First-principles data

| formula | system | functional | density of states within about 0.2 eV of the Fermi level [states/eV per atom] |
|---|---|---|---|
| PdNiSi2 | (010) film, about 11 Å thick (on the ordered crystal's own axes), with Sn for the outermost Si | PBE | 0.407 |